Relaxed structures from a DFT study of randomly placed Cl atoms on Zr sites in Al3Zr (I4/mmm); D023 structure, 5.8 per 100 lattice sites, or 23% of the Zr sites

They can include metastable forms, forms that only their symmetry keeps from distorting, and reference structures, such as a clean host or a free molecule. Many lattices were held, and may come from another functional. Learned potentials proposed many of the starting structures, and made any amorphous part.

A periodic cell (156 Al, 12 Cl and 40 Zr atoms), relaxed in PBEsol with the lattice free:
208
Lattice="-8.0613 -12.1527 0.0107 12.101 -8.1079 0.0102 0.0029 -0.0172 17.0627" pbc="T T T"
Al 6.07 -16.168 0.047
Al 0.037 -14.164 0.033
Al 6.032 -8.058 0.024
Al 8.116 -6.085 0.02
Al 6.059 -4.068 0.02
Al 4.065 -18.268 0.095
Al 2.067 -16.188 0.066
Al 4.074 -14.054 0.089
Al 2.116 -12.122 0.083
Al 10.236 -8.097 0.051
Al 4.043 -6.142 0.07
Al 2.006 -4.144 0.061
Al -0.006 -1.991 0.091
Al -6.088 -12.165 0.216
Al 6.26 -10.129 1.716
Al 6.16 -14.19 1.934
Al 1.958 -10.068 1.911
Zr 0.006 -16.207 2.044
Al -2.034 -14.207 2.044
Zr -3.975 -8.127 2.026
Zr -0.038 -8.058 2.007
Zr 8.116 -8.072 2.025
Zr 4.035 -4.113 2.045
Al 2.089 -18.268 2.063
Zr 4.063 -16.159 2.107
Al 2.155 -14.038 2.147
Zr 0.002 -12.13 2.065
Al 10.027 -10.203 2.053
Al -6.024 -10.139 2.097
Al -1.979 -10.105 2.055
Al 2.041 -6.154 2.138
Al 6.018 -6.17 2.09
Al -2.108 -5.988 2.058
Zr -0.007 -4.087 2.061
Al 1.997 -2.05 2.122
Zr -3.958 -12.167 2.153
Cl 7.487 -12.146 2.793
Cl 4.479 -11.67 2.806
Cl 4.143 -8.529 2.925
Cl -7.906 -12.029 3.175
Al -0.03 -14.165 3.908
Al 6.149 -16 4.126
Al 1.896 -16.29 4.196
Al -4.076 -14.392 4.222
Al -3.87 -10.036 4.223
Al 6.06 -4.303 4.189
Al 4.094 -14.294 4.318
Al -1.997 -11.976 4.284
Al 1.894 -11.967 4.258
Al -0.057 -10.093 4.289
Al 8.117 -9.995 4.304
Al -1.928 -8.097 4.289
Al 1.797 -8.073 4.318
Al 6.241 -8.064 4.315
Al 8.103 -6.064 4.307
Al -0.034 -6.043 4.277
Al -1.939 -4.076 4.3
Al 1.964 -4.116 4.277
Al 0.019 -2.187 4.345
Al 3.837 -17.962 4.361
Al -5.722 -12.389 4.383
Al 9.975 -8.065 4.364
Al -3.893 -6.257 4.352
Al 3.97 -5.984 4.364
Al 6.014 -12.164 4.639
Al 4.024 -10.119 4.647
Cl -6.192 -10.218 5.504
Cl 1.5 -14.286 5.721
Cl -1.668 -14.216 5.651
Al 8.093 -12.17 6.449
Al -0.005 -4.101 6.432
Al 4.082 -4.04 6.449
Zr 6.037 -14.179 6.515
Al -3.955 -12.207 6.543
Al 3.873 -12.246 6.499
Zr 10.085 -10.158 6.505
Zr 1.989 -10.081 6.53
Zr 6.052 -10.134 6.534
Al -4.082 -8.153 6.459
Al -0.027 -8.103 6.493
Al 4.008 -8.107 6.524
Al 8.076 -8.117 6.487
Zr 6.013 -6.154 6.539
Zr 2.013 -6.108 6.53
Zr 2.017 -2.071 6.533
Al 0.017 -0.017 6.505
Zr 2.013 -18.28 6.578
Al 3.954 -16.168 6.562
Al -0.018 -12.044 6.645
Zr -2.045 -10.095 6.572
Zr -2.027 -6.097 6.56
Al -0.022 -16.319 6.655
Al 4.064 -18.254 8.507
Al 6.019 -16.255 8.488
Al -2.017 -16.169 8.49
Al 1.997 -16.17 8.522
Al -3.967 -14.206 8.478
Al -0.017 -14.194 8.538
Al 3.94 -14.176 8.51
Al -1.99 -12.228 8.51
Al -6.06 -12.149 8.492
Al -4.111 -10.143 8.475
Al 2.024 -4.073 8.53
Al -0.014 -2.054 8.547
Al 8.032 -14.193 8.556
Al 1.969 -12.171 8.575
Al 6.003 -12.17 8.557
Al 3.945 -10.147 8.636
Al 8.062 -10.147 8.563
Al -2.059 -8.121 8.578
Al 2.007 -8.148 8.637
Al 6.042 -8.129 8.581
Al 10.071 -8.137 8.569
Al -0.01 -6.096 8.567
Al 4.034 -6.092 8.553
Al 8.055 -6.147 8.566
Al -2.019 -4.065 8.567
Al 0.028 -10.098 8.656
Al -4.021 -12.189 10.532
Zr 6.069 -6.053 10.538
Zr 2.004 -18.227 10.576
Al 4.018 -16.209 10.629
Zr -2.057 -14.225 10.597
Zr 2.015 -14.215 10.581
Zr 6.024 -14.18 10.567
Al 0.006 -12.209 10.607
Al 3.942 -12.146 10.644
Zr -6.078 -10.151 10.559
Zr -2.059 -10.165 10.604
Zr 6.043 -10.157 10.573
Zr 10.054 -10.145 10.607
Al -4.092 -8.125 10.575
Al -0.008 -8.116 10.621
Al 4.042 -8.114 10.613
Zr -2.06 -6.087 10.588
Zr 2.037 -6.069 10.562
Al -0.008 -4.068 10.611
Al 4.051 -4.077 10.602
Zr 2.018 -2.069 10.566
Al 0 -16.192 10.668
Al 8.045 -12.176 10.702
Al 8.047 -8.087 10.678
Al 12.06 -8.12 10.661
Cl 1.85 -10.009 11.653
Al -6 -12.192 12.429
Al -1.968 -12.343 12.733
Al 5.863 -12.213 12.704
Al -4.062 -9.965 12.75
Al -2.152 -8.101 12.715
Al -4.112 -6.266 12.737
Al 0.037 -5.959 12.732
Al -1.913 -4.115 12.734
Al 3.942 -18.061 12.766
Al 1.974 -16.192 12.841
Al -4.02 -14.41 12.763
Al 4.03 -14.281 12.802
Al 0.009 -14.239 12.823
Al -0.268 -10.408 12.845
Al 7.994 -9.951 12.761
Al 10.007 -8.094 12.817
Al 6.026 -8.012 12.783
Al 2.305 -7.816 12.803
Al 8.092 -6.078 12.822
Al 4.162 -5.921 12.805
Al -0.036 -2.232 12.767
Al 5.978 -16.253 12.86
Al -1.92 -16.212 12.854
Al 2.029 -12.358 12.86
Al 4.206 -10.097 12.903
Al 2.029 -4.063 12.866
Cl 0.01 -8.281 14.013
Cl -4.194 -12.128 14.116
Cl 8.201 -12.083 14.083
Cl -7.238 -12.157 14.38
Al 6.089 -14.158 14.929
Al 2.169 -18.328 15.019
Al -2.027 -14.184 15.025
Al 2.037 -14.22 14.997
Zr 4.019 -12.193 14.967
Al 6.111 -10.155 14.975
Al 2.047 -10.12 15.037
Zr 4.071 -8.068 15.007
Al -2.038 -6.083 15.044
Al 2.019 -6.1 14.991
Al 6.078 -6.063 14.975
Zr 0.051 -16.239 15.111
Zr 4.034 -16.181 15.1
Zr 0.034 -12.208 15.054
Al -2.071 -10.187 15.082
Al 10.232 -10.062 15.075
Zr -4.074 -8.128 15.062
Zr 8.096 -8.071 15.05
Zr 0.039 -4.116 15.069
Zr 4.051 -4.044 15.096
Al -6.115 -10.081 15.208
Al 1.963 -2.109 15.238
Al 6.13 -12.158 16.896
Al 8.088 -14.135 17.048
Al -2.047 -12.176 17.034
Al -4.044 -10.242 17.036
Al 8.2 -10.19 16.965
Al -0.005 -10.091 16.994
Al -1.972 -8.126 16.987
Al -0.018 -6.132 17.035
Al -4.031 -14.127 17.062
Al 4.05 -10.156 17.057
Al 2.045 -8.128 17.058
Al -2.082 -4.072 17.052

A periodic cell (156 Al, 12 Cl and 40 Zr atoms), relaxed in PBEsol with the lattice free:
208
Lattice="10.124 2.0053 8.5726 2.0221 14.0988 -8.5838 -10.103 10.045 8.5436" pbc="T T T"
Zr 2.027 14.104 -6.557
Al -0.001 16.145 -6.493
Al 2.067 12.025 -4.667
Al 4.077 14.064 -4.671
Al 1.872 16.17 -4.368
Al -0.023 14.234 -4.332
Al -1.92 16.127 -4.338
Al 2.033 8.327 -4.117
Cl 3.678 12.498 -2.858
Cl 4.13 15.588 -2.916
Cl 0.634 12.101 -2.847
Al 2.038 6.062 -2.163
Al -2.102 17.993 -2.161
Al 2.098 18.04 -2.18
Al -1.985 14.07 -2.119
Zr -4.006 20.094 -2.077
Zr 0.013 8.056 -2.044
Zr 0.011 16.136 -2.036
Zr 8.117 16.112 -2.032
Al 6.093 14.115 -1.881
Al 1.984 10.071 -1.83
Al 1.898 14.113 -1.715
Al -2.063 16.074 -0.069
Al -2.018 20.067 -0.063
Al 2.028 20.09 -0.051
Al -3.972 22.117 -0.053
Al 0.02 2.024 -0.04
Al 2.036 4.052 -0.021
Al 0.003 6.039 -0.045
Al 4.066 6.031 0.028
Al 2.029 8.016 0.019
Al 6.058 8.033 0.021
Al -2 8.085 -0.046
Al 4.044 10.143 -0.02
Al -0.004 10.156 0.02
Al -1.942 12.077 -0.002
Al 5.974 12.091 -0.045
Al -4.007 14.097 -0.04
Al 4.057 14.102 0.046
Al 8.117 14.094 0.022
Al 6.038 16.127 -0.031
Al 10.128 16.128 -0.005
Al 2.1 16.182 -0.007
Al -4.022 18.019 -0.034
Al -0.004 18.084 -0.041
Al 4.068 18.167 -0.001
Al -6.04 20.134 -0.007
Al 2.018 12.09 0.149
Al -0.048 14.02 0.079
Zr 0.012 4.039 1.987
Zr -0.014 8.047 1.983
Zr 4.067 8.039 2.045
Zr -4.013 8.069 1.978
Zr -4.057 12.042 2.017
Zr 8.067 12.066 1.999
Al -1.988 14.026 2.032
Zr -4.016 16.057 2.042
Zr 0.012 16.136 2.047
Zr 8.128 16.105 2.046
Al 6.159 18.209 2.032
Zr -8.083 20.087 1.996
Zr -4 20.108 1.99
Zr -0.057 20.065 1.996
Al -6.007 22.083 1.971
Al 2.028 2.038 2.074
Zr 4.021 4.046 2.084
Al -2.007 6.053 2.061
Al 1.998 6.068 2.108
Zr 8.038 8.021 2.06
Al -1.974 10.12 2.062
Al 2.008 10.101 2.118
Al 6.057 10.076 2.125
Zr 4.085 12.081 2.086
Al -6.055 14.095 2.147
Al 2.038 14.083 2.09
Al 6.061 14.105 2.133
Al 10.095 14.07 2.106
Zr 4.096 16.194 2.074
Al -6.057 18.042 2.112
Al -2.055 18.062 2.068
Al 2.035 18.182 2.059
Al -1.917 22.185 2.079
Al 6.144 5.934 2.199
Cl -0.006 12.174 3.015
Al 4.138 18.57 3.708
Al 4.23 2.04 4.143
Al 1.953 4.156 4.228
Al -3.941 6.054 4.226
Al -0.029 6.078 4.244
Al 3.852 6.097 4.212
Al 8.264 6.073 4.22
Al -2.035 8.042 4.228
Al 2.018 8.092 4.24
Al 6.07 8.204 4.239
Al -4.035 10.02 4.223
Al 10.013 11.878 4.153
Al -4.017 14.049 4.244
Al 8.013 14.037 4.235
Al 2.075 15.991 4.197
Al 6.173 16.027 4.235
Al -0.249 18.034 4.238
Al -5.944 19.959 4.178
Al 1.845 20.111 4.234
Al 6.381 20.193 4.192
Al -3.911 22.025 4.176
Al 5.999 4.017 4.32
Al -2.017 4.072 4.263
Al -5.92 8.006 4.273
Al -0.02 9.915 4.272
Al 4.021 10.053 4.271
Al 8.036 10.084 4.29
Al -2.188 12.036 4.305
Al -5.946 12.05 4.259
Al 2.214 12.14 4.316
Al 6.047 12.059 4.282
Al -7.983 13.925 4.307
Al 4.121 14.186 4.323
Al -2.102 16.025 4.269
Al -5.872 16.082 4.334
Al -3.964 18.079 4.257
Al -2.07 20.051 4.292
Al -0.107 21.935 4.346
Al 9.964 8.135 4.371
Al 0.019 14.322 4.399
Al -2.248 24.115 4.404
Al 4.084 21.591 4.691
Cl 2.165 18.031 5.616
Cl 5.98 6.088 5.689
Cl 5.195 18.003 5.897
Al 8.076 4.108 6.43
Al -4.01 8.008 6.359
Al -0.013 8.027 6.391
Al 4.058 8.05 6.416
Al 8.072 8.047 6.446
Zr -2.012 10.031 6.431
Zr 2 10.114 6.432
Al -8.027 12.047 6.439
Al -0.007 12.074 6.365
Al 4.088 12.073 6.427
Al -4.131 20.188 6.43
Al 3.981 4.001 6.516
Zr -2.016 5.981 6.506
Zr 1.983 6.032 6.495
Zr 10.174 6.038 6.472
Zr -6.038 10.008 6.501
Zr 6.091 10.099 6.541
Al -4.034 12.054 6.461
Al 8.235 12.168 6.453
Zr 2.038 14.047 6.511
Zr 6.118 14.048 6.537
Zr -6.05 14.1 6.52
Zr -2.002 14.064 6.505
Al -4.006 16.064 6.478
Zr -6.04 18.09 6.523
Zr -2.073 18.087 6.542
Al 0.007 19.98 6.488
Zr -2.032 22.099 6.531
Zr 1.998 22.062 6.523
Al -0.016 24.089 6.535
Al 0.056 16.183 6.552
Al 4.057 16.016 6.661
Al 4.031 20.012 6.844
Al 6.127 8.017 8.435
Al 2.027 8.096 8.411
Al 6.102 4.085 8.478
Al 8.093 6.042 8.456
Al 4.085 6.076 8.479
Al -2.096 8.047 8.489
Al -8.055 10.021 8.521
Al -0.011 10.037 8.516
Al -2.004 12.015 8.508
Al 2.101 12.006 8.542
Al -6.071 12.055 8.536
Al 0.013 14.122 8.53
Al 2.048 16.183 8.545
Al -2.056 20.083 8.542
Al 2.036 24.111 8.536
Al -3.955 10.046 8.578
Al 3.999 10.017 8.577
Al 6.102 12.069 8.561
Al -3.973 14.05 8.606
Al 4.088 14.026 8.57
Al -2.03 16.017 8.614
Al 0.029 18.063 8.569
Al 1.995 19.956 8.599
Al 0 22.078 8.554
Al 4.008 18.06 8.764
Al 0.134 12.14 10.349
Al -0.253 8.044 10.39
Zr 6.168 6.059 10.504
Al 4.238 8.044 10.486
Al -4.06 12.044 10.456
Zr 2.124 14.079 10.545
Zr -6.046 10.006 10.567
Al 0.022 16.029 10.582
Al 0.002 20.028 10.589
Al 4.014 11.977 10.67
Cl 2.017 7.147 10.921
Cl -1.852 13.417 11.293
Cl 1.506 10.02 11.457
Cl -1.671 10.316 11.47
Cl 1.933 18.121 11.61
Al 0.228 14.051 12.844
Al 2.168 12.186 12.858
Al 0.015 9.932 13.2
Al -2.001 12.043 13.197
Al 2.085 9.994 15.028
Zr 0.055 12.026 15.069

A periodic cell (156 Al, 12 Cl and 40 Zr atoms), relaxed in PBEsol with the lattice free:
208
Lattice="-12.1009 4.1052 0.0502 -3.9993 -16.3176 -0.1121 -0.0293 0.1281 16.9679" pbc="T T T"
Al -14.046 -12.316 -0.063
Al -4.04 -10.06 -0.021
Al -12.128 -5.883 -0.013
Al -8.067 -1.88 0.062
Al -10.033 0.109 0.102
Al -6.09 0.084 0.076
Al -8.041 2.09 0.133
Al -14.621 -8.103 0.669
Al -9.82 -10.17 1.473
Zr -7.948 -12.248 1.809
Al -14.143 -10.415 1.819
Al -5.925 -14.263 1.9
Al -6.087 -10.053 1.889
Al -10.098 -5.89 1.941
Al -10.011 -14.215 1.96
Zr -4.079 -7.994 1.957
Al -6.182 -6.101 2.023
Zr -4.062 -4.056 1.957
Zr -8.078 -3.97 1.964
Zr -12.15 -3.921 1.968
Al -6.033 -1.978 2.023
Zr -0.09 -0.11 1.974
Zr -3.986 0.017 1.975
Zr -12.143 0.061 2.026
Al -2.064 -6.019 2.054
Al -14.113 -5.924 2.146
Al -2.077 -2.066 2.06
Al -10.081 -1.913 2.087
Al -10.048 2.105 2.15
Cl -11.582 -8.494 2.622
Cl -8.594 -8.181 2.572
Cl -11.947 -11.637 2.708
Cl -4.06 -12.235 2.837
Cl -8.028 -0.064 2.993
Al -7.953 -14.315 4.046
Al -4.069 -14.49 4.107
Al -14.289 -12.34 4.14
Al -9.828 -12.289 4.087
Al -8.001 -10.29 4.088
Al -6.182 -12.268 4.185
Al -4.033 -9.891 4.183
Al -14.061 -8.002 4.21
Al -5.985 -8.018 4.192
Al -2.056 -7.993 4.196
Al -4.055 -6.034 4.222
Al -12.133 -5.824 4.205
Al -2.042 -4.058 4.242
Al -5.989 -4 4.195
Al -10.123 -3.938 4.181
Al -4.037 -2.058 4.219
Al -12.148 -1.972 4.25
Al -2.092 -0.054 4.24
Al -8.046 -5.8 4.258
Al -8.055 -2.188 4.321
Al -5.845 0.015 4.258
Al -10.319 0.061 4.3
Al -12.236 2.057 4.279
Al -8.088 2.111 4.264
Al -12.068 -10.086 4.417
Al -10.068 -8.022 4.439
Al -4.028 -12.199 6.174
Zr -6.008 -14.275 6.328
Al -12.069 -12.192 6.272
Al -8.046 -12.233 6.299
Zr -6.035 -10.163 6.292
Zr -14.128 -10.133 6.266
Zr -10.025 -10.148 6.331
Al -8.025 -8.091 6.318
Al -12.133 -3.964 6.349
Al -8.078 0.025 6.313
Al -12.083 -8.082 6.408
Al -4.035 -8.064 6.351
Zr -14.124 -6.037 6.384
Zr -10.091 -6.015 6.38
Al -4.071 -4.068 6.41
Al -12.163 0.05 6.437
Al -4.029 0.013 6.385
Al -0.043 -0.035 6.354
Zr -10.096 2.063 6.445
Zr -6.077 2.054 6.38
Zr -6.071 -6.066 6.466
Zr -2.046 -6.048 6.476
Al -8.057 -4.023 6.458
Zr -2.086 -2.055 6.514
Zr -10.093 -1.967 6.451
Zr -6.05 -2.005 6.463
Al -8.046 -14.257 8.316
Al -3.982 -14.265 8.296
Al -14.08 -12.177 8.339
Al -6.006 -12.236 8.312
Al -4.003 -10.211 8.337
Al -10.066 -12.18 8.371
Al -12.023 -10.165 8.394
Al -8.068 -10.203 8.4
Al -14.097 -8.136 8.366
Al -10.049 -8.127 8.414
Al -2.023 -8.095 8.448
Al -12.091 -6.065 8.41
Al -6.076 0.04 8.432
Al -2.025 0.013 8.45
Al -8.069 2.095 8.435
Al -6.041 -8.115 8.468
Al -8.051 -6.066 8.52
Al -10.107 -4.001 8.46
Al -8.076 -1.981 8.466
Al -4.077 -2.034 8.516
Al -12.174 -1.946 8.538
Al -10.09 0.064 8.452
Al -12.134 2.071 8.5
Al -4.061 -6.1 8.609
Al -6.051 -4.1 8.582
Al -2.108 -4.122 8.602
Zr -5.971 -14.277 10.294
Al -4.009 -8.226 10.343
Al -8.05 -12.259 10.396
Al -12.038 -12.169 10.447
Zr -5.991 -10.294 10.359
Zr -14.074 -10.144 10.394
Al -11.936 -8.221 10.39
Zr -14.051 -6.149 10.413
Zr -10.101 -1.911 10.435
Zr -10.077 2.109 10.434
Zr -6.08 2.059 10.416
Al -3.958 -12.263 10.539
Al -8.135 -8.184 10.471
Zr -10.152 -6.054 10.469
Al -12.154 -3.958 10.496
Al -8.113 -4.01 10.53
Zr -2.052 -1.974 10.49
Zr -6.104 -1.931 10.506
Al -4.042 0.076 10.533
Al -12.134 0.088 10.582
Al -8.098 0.088 10.587
Al -12.093 4.117 10.595
Al -4.107 -4.081 10.747
Cl -9.902 -10.188 11.135
Cl -6.378 -6.436 11.327
Cl -1.914 -6.307 11.26
Al -3.996 -14.396 12.525
Al -7.998 -14.278 12.532
Al -6.016 -12.347 12.531
Al -3.921 -10.1 12.477
Al -13.681 -8.065 12.467
Al -10.038 -12.408 12.59
Al -14.072 -12.239 12.559
Al -7.864 -10.382 12.572
Al -5.793 -8.322 12.578
Al -12.142 -10.224 12.688
Al -2.106 -8.162 12.73
Al -12.163 -5.748 12.714
Al -8.438 -5.744 12.746
Al -10.21 -3.768 12.678
Al -6.296 -3.784 12.709
Al -1.951 -3.82 12.69
Al -8.184 -1.802 12.737
Al -4.083 -1.709 12.659
Al -6.112 0.14 12.744
Al -2.006 0.059 12.714
Al -10.12 0.202 12.693
Al -8.106 2.109 12.683
Al -12.082 2.2 12.709
Al -11.997 -1.79 12.761
Al -4.176 -5.815 12.9
Al -10.552 -7.88 13.008
Cl -7.773 -7.779 13.833
Cl -4.182 -3.684 14.255
Cl -15.026 -7.935 14.538
Al -9.998 -10.155 14.571
Al -5.851 -14.095 14.731
Zr -7.985 -12.217 14.736
Al -14.103 -10.294 14.662
Zr -12.039 -12.208 14.756
Al -5.867 -10.174 14.818
Zr -4.052 -7.921 14.825
Al -2.115 -5.841 14.777
Al -6.182 -5.892 14.907
Al -10.194 -5.798 14.859
Zr -12.18 -3.762 14.941
Zr -8.172 -3.773 14.922
Al -2.084 -1.902 14.852
Al -10.122 -1.766 14.9
Al -6.092 -1.824 14.931
Zr -12.128 0.21 14.931
Zr -4.023 0.201 14.949
Al -6.056 2.115 14.87
Al -10.093 2.182 14.881
Al -14.165 -5.753 15.006
Zr -8.118 0.2 14.981
Zr -12.116 4.153 14.958
Cl -12.403 -8.036 16.228
Al -9.694 -8.042 16.375
Al -7.876 -10.117 16.644
Al -4.002 -14.222 16.801
Al -7.977 -14.15 16.825
Al -10.018 -12.209 16.8
Al -5.795 -12.118 16.844
Al -6.236 -7.937 16.838
Al -4.128 -5.857 16.84
Al -12.05 -10.346 16.87
Al -2.127 -7.856 16.911
Al -8.143 -5.867 16.892
Al -2.127 -3.9 16.858
Al -10.127 -3.762 16.934
Al -6.077 -3.849 16.873
Al -4.083 -1.895 16.887
Al -2.035 0.108 16.914
Al -12.173 -1.766 16.955
Al -12.153 2.168 16.983
